Computed values

Task: estimate the r2SCAN+SOC result for Ru3 V2 Zn1 [P4/mmm].
Answer: density of states within about 0.4 eV of the Fermi level 0.625 states/eV per atom

Task: estimate the DFT-r2SCAN result for Sn substituting for Ga in LaYGa2 [P4/mmm] (1 in 16).
Answer: density of states within about 0.4 eV of the Fermi level 0.492 states/eV per atom

Q: What does HSE12 give for a neutral lanthanum interstitial (La$_\text{i}$) in Ir1 La2 [P$\bar{3}$m1] (27-atom supercell)?
A: The density of states within about 0.4 eV of the Fermi level is 0.670 states/eV per atom.

Q: What does GAM give for Ba1 Ga1 Mg1 [P4/nmm]?
A: The density of states within about 0.4 eV of the Fermi level is 0.785 states/eV per atom.

Q: What does rVV10 give for the neutral hafnium vacancy (V$_\text{Hf}$) (site 3 of 3) in Hf3 Se5 Sn2 Te5 [P1] (30-atom supercell) (remark: doubtful: the cell, or its vacuum, may be too small for this result)?
A: The density of states within about 0.4 eV of the Fermi level is 0.410 states/eV per atom.

Q: What does DFT-r2SCAN give for a substitutional lead impurity at the iridium site (Pb$_\text{Ir}$) (site 2 of 2) in Ir1 Ta1 [Pmma] (1 of 12 replaced)?
A: The density of states within about 0.4 eV of the Fermi level is 0.694 states/eV per atom.

Task: estimate the DFT-PBEsol result for the neutral oxygen vacancy (V$_\text{O}$) (next to 1 Nb) in Nb1 O4 Sr2 [I4/mmm] (35-atom supercell).
Answer: density of states within about 0.4 eV of the Fermi level 0.317 states/eV per atom

Q: What does rMS-RPBEl give for a substitutional yttrium impurity at the lanthanum site (Y$_\text{La}$) (next to 3 S and 3 Se) in As1 La8 S3 Se4 [R$\bar{3}$m] (1 of 16 replaced)?
A: The density of states within about 0.4 eV of the Fermi level is 0.485 states/eV per atom.

Task: estimate the DFT-r2SCAN result for a substitutional zinc impurity at the gold site (Zn$_\text{Au}$) in Au1 Sr2 [I4/mcm] (1 of 8 replaced).
Answer: density of states within about 0.4 eV of the Fermi level 0.772 states/eV per atom

Q: What does DFT-HSE06 give for S substituting for N in Ba6PdN [R-3] (1 in 4)?
A: The density of states within about 0.4 eV of the Fermi level is 0.816 states/eV per atom.

Task: estimate the DFT-PBEsol result for Ge1 Sb1 Te3 [C2/m].
Answer: density of states within about 0.4 eV of the Fermi level 0.386 states/eV per atom

Task: estimate the DFT-PBEsol result for Sb2 Sr1 [P2$_1$/m].
Answer: density of states within about 0.4 eV of the Fermi level 0.276 states/eV per atom